DFT results

| Formula | System | Theory | Remark | Shortest Cl-Pt bond length between adsorbate and surface [Å] | min. d(H···O), H-bond with the adsorbed molecule's Cl-H as the donor [Å] | Largest adsorption-induced change in Cl-H bond length [Å] |
|---|---|---|---|---|---|---|
| HCl on a (2×2)-O overlayer at fcc hollows on Pt(111), θ_O = 1/4 ML | molecularly adsorbed at 0.94 per nm² | r2SCAN+rVV10 | at best metastable, as a reacted form is lower in r2SCAN+rVV10 | 2.68 | 2.08 | 0.021 |